Calculated properties

r²SCAN gives tetragonal Ga1 Sn3 Sr2 Zn4 (P-4m2) a number of electrons in occupied 5s states per Sn atom of 1.7, an occupied Sn 5s band center relative to the Fermi level of -7.67 eV, a number of electrons in occupied 5p states per Sn atom of 3.9 and an occupied Sn 5p band center relative to the Fermi level of -2.68 eV.

r²SCAN+rVV10 gives monoclinic La1 S4 Si1 Tl1 (P21) a number of electrons in occupied 6s states per Tl atom of 1.9, a centroid of the occupied Tl 6s PDOS (E_VBM = 0) of -3.48 eV, a number of electrons in occupied 6p states per Tl atom of 0.8, a number of electrons in occupied 5d states per La atom of 1.7, a number of electrons in occupied 4f states per La atom of 0.2 and a centroid of the occupied La 4f PDOS (E_VBM = 0) of -1.19 eV.

r²SCAN gives monoclinic Ga2 La2 Ni4 Y1 (C2/m) a number of electrons in occupied 5d states per La atom of 2.4, an occupied La 5d band center relative to the Fermi level of -2.18 eV, a number of electrons in occupied 4f states per La atom of 0.2, an occupied La 4f band center relative to the Fermi level of -1.60 eV, a number of electrons in occupied 4d states per Y atom of 1.9 and an occupied Y 4d band center relative to the Fermi level of -2.33 eV.

r²SCAN gives orthorhombic Au3 Ca1 La2 (Cmmm) a number of electrons in occupied 5d states per La atom of 2.4, an occupied La 5d band center relative to the Fermi level of -2.49 eV, a number of electrons in occupied 4f states per La atom of 0.2, an occupied La 4f band center relative to the Fermi level of -2.27 eV, a number of electrons in occupied 5d states per Au atom of 9.6 and an occupied Au 5d band center relative to the Fermi level of -4.85 eV.

r²SCAN gives tetragonal Mg1 Sn1 Ti2 (P4/mmm) a number of electrons in occupied 3d states per Ti atom of 3.0, an occupied Ti 3d band center relative to the Fermi level of -1.38 eV, a number of electrons in occupied 5s states per Sn atom of 1.5, an occupied Sn 5s band center relative to the Fermi level of -8.22 eV, a number of electrons in occupied 5p states per Sn atom of 3.6 and an occupied Sn 5p band center relative to the Fermi level of -3.12 eV.

r²SCAN predicts that SrSc4Al5 (P4/mmm) has a number of electrons in occupied 3d states per Sc atom of 2.0, an occupied Sc 3d band center relative to the Fermi level of -1.84 eV, a number of electrons in occupied 3p states per Al atom of 2.4 and an occupied Al 3p band center relative to the Fermi level of -2.42 eV.

r²SCAN gives tetragonal Ge2 Mn1 Ti1 Y1 (I-4m2) a number of electrons in occupied 4d states per Y atom of 2.1, an occupied Y 4d band center relative to the Fermi level of -2.55 eV, a number of electrons in occupied 3d states per Ti atom of 3.0, an occupied Ti 3d band center relative to the Fermi level of -1.55 eV, a number of electrons in occupied 3d states per Mn atom of 5.7 and an occupied Mn 3d band center relative to the Fermi level of -2.55 eV.

r²SCAN gives BaCaMg (P4/nmm) a number of electrons in occupied 5p states per Ba atom of 6.0 and an occupied Ba 5p band center relative to the Fermi level of -14.64 eV.

r²SCAN predicts that monoclinic Cd7 H2 O22 P4 Se2 (P21/c) has a number of electrons in occupied 4d states per Cd atom of 9.9, a centroid of the occupied Cd 4d PDOS (E_VBM = 0) of -6.28 eV, a number of electrons in occupied 1s states per H atom of 0.4, a centroid of the occupied H 1s PDOS (E_VBM = 0) of -7.81 eV, a number of electrons in occupied 3p states per P atom of 1.1 and a centroid of the occupied P 3p PDOS (E_VBM = 0) of -5.08 eV.

r²SCAN gives orthorhombic Cl5 K2 N1 O1 Ru1 (Pnma) a number of electrons in occupied 2p states per N atom of 2.6, a centroid of the occupied N 2p PDOS (E_VBM = 0) of -8.07 eV, a number of electrons in occupied 3p states per Cl atom of 5.5 and a centroid of the occupied Cl 3p PDOS (E_VBM = 0) of -2.30 eV.

r²SCAN predicts that Zr3Sn4Sb2 (C2) has a number of electrons in occupied 4d states per Zr atom of 3.3, an occupied Zr 4d band center relative to the Fermi level of -2.11 eV, a number of electrons in occupied 5s states per Sn atom of 1.4, an occupied Sn 5s band center relative to the Fermi level of -7.46 eV, a number of electrons in occupied 5p states per Sn atom of 2.6 and an occupied Sn 5p band center relative to the Fermi level of -3.38 eV.

r²SCAN predicts that rhombohedral Ag2 Ga1 Sc4 Zn1 (R-3m) has a number of electrons in occupied 4s states per Ga atom of 1.3, an occupied Ga 4s band center relative to the Fermi level of -6.45 eV, a number of electrons in occupied 4p states per Ga atom of 3.0 and an occupied Ga 4p band center relative to the Fermi level of -2.11 eV.

r²SCAN gives orthorhombic Ga1 Mg1 Sn2 (Cmmm) a number of electrons in occupied 5p states per Sn atom of 2.7 and an occupied Sn 5p band center relative to the Fermi level of -3.28 eV.

r²SCAN predicts that orthorhombic Au2 Ca2 In1 (Immm) has a number of electrons in occupied 5d states per Au atom of 9.8, an occupied Au 5d band center relative to the Fermi level of -4.83 eV, a number of electrons in occupied 5s states per In atom of 1.6, an occupied In 5s band center relative to the Fermi level of -5.52 eV, a number of electrons in occupied 5p states per In atom of 3.1 and an occupied In 5p band center relative to the Fermi level of -2.15 eV.

r²SCAN+U gives Mn2Ti3Sn(PO4)6 (R3) a number of electrons in occupied 3d states per Mn atom of 5.1, a centroid of the occupied Mn 3d PDOS (E_VBM = 0) of -4.17 eV, a number of electrons in occupied 3d states per Ti atom of 2.0, a centroid of the occupied Ti 3d PDOS (E_VBM = 0) of -4.62 eV, a number of electrons in occupied 5s states per Sn atom of 0.6 and a centroid of the occupied Sn 5s PDOS (E_VBM = 0) of -11.11 eV.

r²SCAN predicts that CaCu3O(PO4)3 (P21/m) has a number of electrons in occupied 3d states per Cu atom of 8.9, a centroid of the occupied Cu 3d PDOS (E_VBM = 0) of -3.51 eV, a number of electrons in occupied 3p states per P atom of 1.0, a centroid of the occupied P 3p PDOS (E_VBM = 0) of -5.49 eV, a number of electrons in occupied 2p states per O atom of 5.0 and a centroid of the occupied O 2p PDOS (E_VBM = 0) of -3.33 eV.